First-principles data

Compound  Case  Functional  Remark  Result
InGaZnO4 in a low-density amorphous state at 5.24 g/cm³  O atom (bonded to 1 In and 2 Ga; 2.83 Å from the defect) at an O vacancy holding two H (charge 0; as two H on metals; the missing O was bonded to 2 Ga and 1 Zn; nearest metals Zn at 1.7 Å, Ga at 2.0 Å, Ga at 2.7 Å, Zn at 2.8 Å and Zn at 3.5 Å)  r2SCAN  such values missed their lab check; a learned potential made the glass; includes a lasting rearrangement of the glass  ¹⁷O quadrupole coupling C_Q (eQV_zz/h) 4.91 MHz; asymmetry parameter of the nuclear quadrupole interaction 0.36
amorphous In-Ga-Zn oxide (In:Ga:Zn = 2:1:1)  O atom (bonded to 1 In, 1 Ga and 2 Zn; 3.27 Å from the defect) at an O vacancy holding one H (charge +1; as H on metal; the missing O was bonded to 1 In, 1 Ga and 1 Zn; nearest metals Ga at 1.8 Å, In at 2.3 Å, Zn at 2.6 Å, Ga at 3.3 Å and Zn at 3.5 Å)  r2SCAN  such values missed their lab check; a learned potential made the glass  ¹⁷O quadrupole coupling C_Q (eQV_zz/h) 3.58 MHz; asymmetry parameter of the nuclear quadrupole interaction 0.56
amorphous mixed oxide of indium, gallium and zinc in the atomic proportions 1:2:1  O atom (bonded to 1 In and 2 Ga; 2.18 Å from the defect) at interstitial H (charge +1; as a hydroxyl; nearest metals Ga at 2.4 Å, Ga at 2.4 Å, Zn at 2.4 Å, Ga at 2.7 Å and Zn at 2.9 Å)  r2SCAN  such values missed their lab check; a learned potential made the glass  ¹⁷O quadrupole coupling C_Q (eQV_zz/h) 4.43 MHz; asymmetry parameter of the nuclear quadrupole interaction 0.45
amorphous In-Zn mixed oxide with a molar In-to-Zn ratio of 1:5  O atom (bonded to 2 In and 2 Zn; 3.99 Å from the defect) at interstitial H (charge -1; as a hydroxyl; nearest metals Zn at 2.4 Å, Zn at 2.5 Å, In at 2.6 Å, Zn at 2.7 Å and In at 2.9 Å)  HSE06 on r2SCAN geometries  such values missed their lab check; a learned potential made the glass; it may ionize in a larger cell; metals trap two of the electrons, and in HSE06 such forms are almost never as stable as charge +1  ¹⁷O quadrupole coupling C_Q (eQV_zz/h) 4.42 MHz
amorphous In-Ga-Zn oxide (In:Ga:Zn = 1:1:4)  O atom (bonded to 3 Zn; 3.14 Å from the defect) at an O vacancy holding two H (charge 0; as two H on metals; the missing O was bonded to 4 Zn; nearest metals Zn at 1.9 Å, Zn at 2.0 Å, Zn at 2.1 Å, Zn at 2.1 Å and Zn at 3.7 Å)  LAK on r2SCAN geometries  such values missed their lab check; a learned potential made the glass; includes a lasting rearrangement of the glass  ¹⁷O quadrupole coupling C_Q (eQV_zz/h) 4.03 MHz
amorphous In-Ga-Zn oxide (In:Ga:Zn = 1:3:6)  O atom (bonded to 1 In and 3 Zn; 3.06 Å from the defect) at interstitial H (charge -1; as a hydroxyl; nearest metals Zn at 2.5 Å, Zn at 2.6 Å, Zn at 2.7 Å, Ga at 2.8 Å and Ga at 2.8 Å)  LAK on r2SCAN geometries  such values missed their lab check; a learned potential made the glass; metals trap two of the electrons, and in HSE06 such forms are almost never as stable as charge +1  ¹⁷O quadrupole coupling C_Q (eQV_zz/h) -1.66 MHz
amorphous mixed oxide of indium, gallium and zinc in the atomic proportions 4:2:3  O atom (bonded to 3 In and 1 Zn; 3.49 Å from the defect) at an O vacancy (charge +2; the missing O was bonded to 1 In, 2 Ga and 1 Zn; nearest metals In at 2.2 Å, Ga at 2.2 Å, Ga at 2.4 Å, Zn at 3.1 Å and Ga at 3.2 Å)  LAK on r2SCAN geometries  such values missed their lab check; a learned potential made the glass; the structure isn't a minimum in HSE06  ¹⁷O quadrupole coupling C_Q (eQV_zz/h) 2.53 MHz
Ga2O3 in the amorphous phase  O atom (bonded to 3 Ga; 3.07 Å from the defect) at interstitial H (charge -1; as a hydroxyl; nearest metals Ga at 2.5 Å, Ga at 2.6 Å, Ga at 2.6 Å, Ga at 2.7 Å and Ga at 3.0 Å)  r2SCAN  such values missed their lab check; a learned potential made the glass; metals trap two of the electrons, and in HSE06 such forms are almost never as stable as charge +1  ¹⁷O quadrupole coupling C_Q (eQV_zz/h) 5.30 MHz; asymmetry parameter of the nuclear quadrupole interaction 0.34
amorphous In2O3  O atom (bonded to 4 In; 3.05 Å from the defect) at interstitial H (charge -1; as H on metal; nearest metals In at 1.9 Å, In at 2.0 Å, In at 2.9 Å, In at 3.0 Å and In at 3.2 Å)  r2SCAN  such values missed their lab check; a learned potential made the glass; usually not the lowest form at this charge  ¹⁷O quadrupole coupling C_Q (eQV_zz/h) -3.32 MHz; asymmetry parameter of the nuclear quadrupole interaction 0.52
amorphous In-Ga oxide (In:Ga = 2:1)  O atom (neighbours In at 2.14 Å (which has 7 O), In at 2.15 Å (5 O), In at 2.21 Å (6 O), In at 2.41 Å (6 O); 2.91 Å from the defect) at an O vacancy holding two H (charge 0; as two H on metals; the missing O was bonded to 4 In; nearest metals In at 2.1 Å, In at 2.2 Å, In at 2.6 Å, In at 2.6 Å and In at 3.5 Å)  HSE06 on r2SCAN geometries  such values missed their lab check; a learned potential made the glass  ¹⁷O quadrupole coupling C_Q (eQV_zz/h) 4.08 MHz; asymmetry parameter of the nuclear quadrupole interaction 0.36
amorphous In-Zn mixed oxide with a molar In-to-Zn ratio of 1:1  O atom (of a hydroxyl; neighbours In at 2.15 Å (which has 6 O), In at 2.16 Å (5 O), In at 2.64 Å (6 O); H at 0.970 Å; 0.97 Å from the defect) at interstitial H (charge +1; as a hydroxyl; nearest metals In at 2.5 Å, In at 2.6 Å, In at 2.9 Å, In at 3.2 Å and Zn at 3.2 Å)  HSE06 on r2SCAN geometries  such values missed their lab check; a learned potential made the glass; includes a lasting rearrangement of the glass  ¹⁷O quadrupole coupling C_Q (eQV_zz/h) -6.24 MHz; asymmetry parameter of the nuclear quadrupole interaction 0.64
amorphous mixed oxide of indium, gallium and zinc in the atomic proportions 1:3:2  O atom (bonded to 1 In and 2 Ga; 2.56 Å from the defect) at interstitial H (charge -1; as H on metal; nearest metals Zn at 1.6 Å, Ga at 2.2 Å, Zn at 2.7 Å, Ga at 2.9 Å and In at 3.0 Å)  HSE06 on r2SCAN geometries  such values missed their lab check; a learned potential made the glass; usually not the lowest form at this charge  ¹⁷O quadrupole coupling C_Q (eQV_zz/h) 5.42 MHz